Simulation summary

Formula  Space group  System  Method  Remark  Result  observed
Cd6As3Sb  R-3m  -  MACE-MPA-0 (machine-learned potential)  -  heat of formation 0.07 eV per atom  -
trigonal PdPtS2  P-3m1  -  PBE  -  cell volume per atom 16.9 Å³ per atom  -
platinum ditelluride  -  nanosheet  PBE  -  hole effective mass (harmonic mean over directions) 0.504 m0  -
B2 TiNi  Pm-3m  at 7.5 GPa  PBEsol  -  ρ 7.042 g cm⁻³; average nearest-neighbor distance ⟨dNN⟩ 2.537 Å; smallest separation between any nickel atom and another atom 2.537 Å  TiNi (high-temperature phase, Pm-3m) at ambient pressure: density = 6.45 g/cm³ (Nitinol, near-equiatomic)
rhombohedral InAl2P3  R3  on the lattice of InGa2P3  PBEsol  -  theoretical minimum direct band gap 1.712 eV  -
HP3-silicon(IV) sulfide  -  -4.5% uniaxial strain along [100]  HSEsol  -  theoretical bandgap energy 3.68 eV  -
tetragonal Ca6SnGeO2  P4/mmm  -  PBEsol  doubtful  elastic stiffness coefficient c44 52.48 GPa; Poisson's ratio (Voigt–Reuss–Hill average) 0.192; longitudinal acoustic velocity (polycrystalline average) 5.866 km/s; polycrystalline transverse sound velocity 3.623 km/s; Debye temperature ΘD from the average sound velocity 430.3 K  -
rhombohedral Li2TiWO6  R3  +1.2% uniaxial strain along [0001]  HSE06  -  theoretical bandgap energy 4.23 eV  -
L10 PdFe  P4/mmm  -  EAM (force field)  -  cell volume per atom 13.4 Å³ per atom  -
ScNbAs2  P-6m2  -  PBEsol  -  cell volume per atom 18.5 Å³ per atom  -
tetragonal Ba3ZrTi2O9  P4mm  at 15 GPa  PET-OMat-S (machine-learned potential)  -  cell volume per atom 12.8 Å³ per atom  -
PbCdS2O6  Pm  -0.75% biaxial strain in the (001) plane  PBEsol  -  hole effective mass (harmonic mean over directions) 1.633 m0; strain energy per atom 0.711 meV/atom; half-trace of the in-plane stress tensor (compression negative) -0.823 GPa  -
cubic ZnCdSc4O8  F-43m  on the lattice of ZnCdIn4O8  PBEsol  -  theoretical minimum direct band gap 2.728 eV  -
orthorhombic RuCo2NiSi8  Pmmm  +1.2% shear strain between [010] and [100]  r2SCAN  -  density of states within about 0.4 eV of the Fermi energy 0.310 states/eV per atom  -
trigonal InGaTe2  P-3m1  -  PBE+D3(BJ)  -  lowest ω_opt(Γ) (< 0 if imaginary) 18.81 1/cm  -
trigonal MgNi2O3  P-3m1  -2% biaxial strain in the (0001) plane  PBEsol  -  maximum local spin moment 1.559 μB; strain energy per atom 7.621 meV/atom; half-trace of the in-plane stress tensor (compression negative) -6.733 GPa  -
cubic V6Ni6C  Fd-3m  -  PBE  -  lattice parameter along the a axis 10.64 Å  -
SrMgB8  Pmn21  -  r2SCAN  doubtful: it includes the strain energy of another functional's geometry  heat of formation -0.16 eV per atom  -
orthorhombic BaSrZrTiO6  Pmm2  -0.8% uniaxial strain along [001]  HSE06  -  theoretical bandgap energy 3.81 eV  -
LiNbO3-type ZnGeO3  R3c  -  MACE-MPA-0 (machine-learned potential)  -  heat of formation -1.63 eV per atom  -
tetragonal CsMnP  P4/nmm  no spin  LDA  doubtful: it includes the strain energy of another functional's geometry  energy referenced to the solution from a ferromagnetic initial guess 71.64 meV per Mn atom  -
Ni4Cd3Si3  Pm  -  PBEsol  -  theoretical bandgap energy 0.00 eV  -
BaSr2Cl6  P-6  -4.5% biaxial strain in the (0001) plane, other dimensions held  r2SCAN  -  hole effective mass (harmonic mean over directions) 1.238 m0; strain energy per atom 39.63 meV/atom; half-trace of the in-plane stress tensor (compression negative) -5.685 GPa  -
orthorhombic Sn2TiTaO6  Pmm2  +2% biaxial strain in the (001) plane  PBEsol  -  cell volume per atom 13.1 Å³ per atom  -